Simulation summary

cubic BN, pair made of a Mg-on-B substitution and a Mg-on-B substitution (Mg_B–Mg_B), charge 0, spin 1, about C2v symmetry, nucleus: B with 4 N at 1.50 to 1.63 Å, 3.44 Å from the atom with the most spin, mean of 2 alike by HSE06 (remark: probably depends on the cell's size; in a test radical the isotropic part was over 25% off the all-electron value) => principal ¹¹B hyperfine value (smallest in size) -4.96 MHz, principal ¹¹B hyperfine value (middle in size) -6.12 MHz, principal ¹¹B hyperfine value (largest in size) -6.42 MHz, core-polarization part of the isotropic ¹¹B hyperfine coupling 0.15 MHz